Calculated properties

In6Al2P7As [P3m1] was studied in DFT (LDA), where its hole effective mass (harmonic mean over directions) equals 0.195 m₀.